According to HSE06, CaY2S4 (Fd-3m) has a theoretical bandgap of 3.53 eV.